Calculated properties

With r2SCAN+rVV10, we obtain for kesterite Cu2ZnSnSe4 in I-4 a formation energy of -0.46 eV per atom. Experiment gives it a formation enthalpy of -391.91 kJ/mol, or -0.50773 eV/atom (298 K, calorimetry from elements).
Calculations on SrCaF4 in R-3m with vdW-DF3-opt2 yield a formation energy of -4.11 eV per atom.